Crystal; Space group; System; Method; Result
Ca₂PdZn₄Si₃; #115; strontium replacing calcium, 1/8 substitution; r2SCAN+SOC; near-Fermi-level density of states (DOS, window half-width ≈ 0.4 eV) 0.303 states/eV per atom
Ba5LaO6; C2/m; neutral O vacancy (site 1 of 2), 36-atom cell; r2SCAN+D3(BJ)-ATM; near-Fermi-level density of states (DOS, window half-width ≈ 0.4 eV) 0.270 states/eV per atom
BaAu₄Bi; #216; -; DFT-HSE06; "near-Fermi-level density of states (DOS, window half-width ≈ 0.4 eV) 0.255 states/eV per atom; Voigt–Reuss–Hill shear modulus 23.10 GPa; Young's modulus (Voigt–Reuss–Hill average) 63.36 GPa; elastic stiffness constant C11 108.5 GPa; elastic stiffness constant C12 69.00 GPa; elastic stiffness constant C44 25.66 GPa"
Sc5Si3; P63/mcm; neutral Sc vacancy (15-fold site), 32-atom cell; DFT-r2SCAN; near-Fermi-level density of states (DOS, window half-width ≈ 0.4 eV) 0.653 states/eV per atom
Pd₇ZnAs₂Te₂; #12; indium replacing palladium (6-fold site), 1/28 substitution; DFT-r2SCAN; near-Fermi-level density of states (DOS, window half-width ≈ 0.4 eV) 0.409 states/eV per atom
luzonite Cu₃AsS₄; -; selenium replacing copper (site 1 of 2), 1/12 substitution; vdW-DF2; near-Fermi-level density of states (DOS, window half-width ≈ 0.4 eV) 0.396 states/eV per atom
SrLa₃Rh₈; #160; neutral lanthanum vacancy (next to 1 La, 12 Rh and 3 Sr), supercell of 36 atoms; DFT-HSE06; near-Fermi-level density of states (DOS, window half-width ≈ 0.4 eV) 0.535 states/eV per atom
Pd₃In₇; #229; antimony replacing palladium, 1/12 substitution; AM05; near-Fermi-level density of states (DOS, window half-width ≈ 0.4 eV) 0.297 states/eV per atom
Mg5Pd4Sn; P4/mmm; In substituting for Mg (site 3 of 3), 1 in 20; r2SCAN+D3(BJ); near-Fermi-level density of states (DOS, window half-width ≈ 0.4 eV) 0.305 states/eV per atom
TiTa₄NbC₆; #25; manganese replacing niobium, 1/4 substitution; DFT-r2SCAN; "near-Fermi-level density of states (DOS, window half-width ≈ 0.4 eV) 0.324 states/eV per atom; spin polarization around the Fermi energy 6.19 %; net spin magnetization integrated over the cell 3.804 Bohr magnetons; largest atomic spin magnetic moment 3.443 Bohr magnetons"
ordered W₀.₅Mo₄.₅Ge₂Si; #1; -; v2-sregTM; near-Fermi-level density of states (DOS, window half-width ≈ 0.4 eV) 0.639 states/eV per atom
InSnSb; P63mc; -; r2SCAN-L; near-Fermi-level density of states (DOS, window half-width ≈ 0.4 eV) 0.398 states/eV per atom
WMoIrAg; #25; -; DFT-HSE06; near-Fermi-level density of states (DOS, window half-width ≈ 0.4 eV) 0.579 states/eV per atom
Ir₃PtCu₄; #12; -; mBEEF; near-Fermi-level density of states (DOS, window half-width ≈ 0.4 eV) 1.095 states/eV per atom
Sr2CaPt4Ga3; P-4m2; -; HISS; near-Fermi-level density of states (DOS, window half-width ≈ 0.4 eV) 0.383 states/eV per atom
Sc3URe8; P3m1; -; EV93; "near-Fermi-level density of states (DOS, window half-width ≈ 0.4 eV) 1.028 states/eV per atom; spin polarization around the Fermi energy 14.18 %; largest atomic spin magnetic moment 1.413 Bohr magnetons"